Computed values

compound, space group, case, method, remark, result
SrMg2Pd, Cmcm, "(1 0 0) surface, outermost layer SrMg2Pd, subsurface SrMg2Pd", r2SCAN, -, work function 3.09 eV
Na4HgP2, R-3m, "Hg on the P site, under the most favorable growth conditions for the defect", r2SCAN+rVV10 with HSE06 band edges, further charges may be stable, formation energy at the VBM for charge state +3 1.19 eV; formation energy at the VBM for charge state +2 0.97 eV; formation energy at the VBM for charge state +1 0.62 eV; formation energy at the VBM for charge state -1 3.02 eV